* SiO2 on the polar faces of 4H-SiC, Si atom (bonded to 4 C at 1.84 to 1.89 Å; 1.8 Å from the defect's centre; 1.4 Å into the 4H-SiC from the interface at the C face (000-1) of 4H-SiC) at a C dangling bond (backed by three Si) (charge 0; spin moment 1 μB; 0.9 Å into the 4H-SiC from the interface at the C face (000-1) of 4H-SiC) in a stack: HSE06 ΔSCF (remark: atoms' shifts narrowly missed their lab check; one small model of the interface; the mean of any spin-split line; the frozen core made Si's shifts 12% too large in test molecules) Si 2p core-level shift (CLS) referenced to the same atom in the defect-free cell -0.01 eV
* amorphous SiO₂ with a surface Si-CH₃ density of 4.1 nm⁻², Zr atom (bonded to 4 Cl, and to 2 O of the surface) of intact adsorbed ZrCl4, θ = 0.69 nm⁻²: HSE06 ΔSCF on r²SCAN+rVV10 geometries (remark: not checked against measurements; one small patch, and a learned potential made the glass; at best metastable, as a reacted form is lower; less sure for a transition metal in a compound) Zr 3d5/2 binding energy shift relative to Zr bonded to 4 Cl in gas-phase ZrCl₄ -1.94 eV
* isolated Si⁰–Hf⁰ atom pair, interaction energy as a fraction of the bare internuclear repulsion, lowest state identified: scalar-relativistic r²SCAN (remark: not checked against measurements; lacks spin-orbit coupling, which matters here) Coulomb screening factor for atoms 0.9 Å apart 0.0113, Coulomb screening factor for atoms 1 Å apart 0.00806, Coulomb screening factor for atoms 1.1 Å apart 0.00565, Coulomb screening factor for atoms 1.2 Å apart 0.00392, Coulomb screening factor for atoms 1.3 Å apart 0.00270, Coulomb screening factor for atoms 1.4 Å apart 0.00185
* otherwise H-passivated Ge(001) 2×1 strained −1.5% in plane, reaction Cl* + H* → HCl(g) (recombinative desorption; both atoms leave one Ge atom) with both atoms from the first of two neighbouring top atoms that aren't dimerised (GeH-Cl and GeH-H), surface supercell of 2.48 nm²: r²SCAN+rVV10 (remark: this method missed its lab check on barriers) forward reaction barrier, E_a,fwd 1.89 eV, reverse barrier from the adsorbed products 0.63 eV
* InN(112̄0) clean surface, reaction Si (adatom) + In (top layer) → Si (top layer) + In (adatom) (incorporation of an adatom), surface supercell of 1.40 nm²: RPBE//r²SCAN+rVV10 (remark: not checked against measurements; includes a rearrangement of the surface) incorporation energy (negative if favourable) -2.97 eV
* clean C54-TiSi₂(001) surface, reaction MoO2Cl2 → MoO2Cl* + Cl* at a full inhibitor layer of butanethiol (bound by BuSH → C4H9S* + H*; 5.1 per nm²), less one molecule per cell,, 1.57 nm² supercell, gas pressure 10 Pa: transition-state theory on rev-vdW-DF2//r²SCAN+rVV10 (remark: not checked against measurements; from a constrained structure, not a true saddle; the slab has a lower form; with estimated vibrations) log₁₀ of the forward reaction rate per surface site (s⁻¹) at 400 °C, back reaction ignored 4.2
* diamond cubic Si (Fd-3m), Ta on Si's site, in its lowest form at each charge: DD-r²SCAN (0/-) CTL above the VBM 0.70 eV, rate of change with pressure of E_T − E_V for the (0/-1) level -3 meV/GPa, pressure coefficient of E_C − ε(0/-1) -14 meV/GPa; vs lab value: Si (Fd-3m): defect level below the conduction band 0.22 eV (for Ta, acceptor)
* AlH(CH₃)₂ on Al/Ni-terminated NiAl(110) in the presence of preadsorbed CO (8.5 × 10¹⁴ cm⁻²), A = 0.94 nm²: RPBE//rev-vdW-DF2 (remark: the same calculation in rev-vdW-DF2 missed its lab check on clean surfaces) E_ads (negative if bound) 0.45 eV
* wurtzite-type AlN with scandium substituted on 8.33% of the cation sites, (0001) film, biaxial strain ε = +3%, one Al₄₄Sc₄N₄₈ quasirandom cell, no domain walls: LDA (remark: not checked against measurements) effective thin-film piezoelectric coefficient d33,f (substrate-clamped, along the surface normal) 12.30 pm/V
* WO₂I + I⁺ + 2e⁻ channel in the electron ionization of gas-phase WO₂I₂: ωB97M-V//ωB97X-D3(BJ) (remark: not checked against measurements; includes a large, rough spin-orbit shift) thermochemical threshold E_th(0 K) 13.38 eV
* isolated Kr⁰–Ir⁰ atom pair, interaction energy as a fraction of the bare internuclear repulsion, lowest state identified: scalar-relativistic r²SCAN (remark: not checked against measurements; lacks spin-orbit coupling, which matters here) Coulomb screening factor for atoms 1.1 Å apart 0.00393, Coulomb screening factor for atoms 1.2 Å apart 0.00272, Coulomb screening factor for atoms 1.3 Å apart 0.00189, Coulomb screening factor for atoms 1.4 Å apart 0.00130, Coulomb screening factor for atoms 1.5 Å apart 0.000896, Coulomb screening factor for atoms 1.6 Å apart 0.000610
* melt-quenched amorphous InGaZnO₄ (quench rate 3 K/ps), O atom (neighbours Zn at 1.94 Å (which has 4 O), Zn at 1.97 Å (4 O), Zn at 2.04 Å (4 O), In at 2.08 Å (5 O); 2.96 Å from the defect) at an O vacancy holding one H (charge +1; as H on metal; the missing O was bonded to 3 In; nearest metals In at 2.1 Å, In at 2.1 Å, In at 2.2 Å, Zn at 2.9 Å and Ga at 3.4 Å): r²SCAN ΔSCF (remark: not checked against measurements; a learned potential made the glass; without the cell's charged background, about 0.2 eV higher per unit of positive charge) O 1s binding energy relative to the average for oxygen in the defect-free film -0.05 eV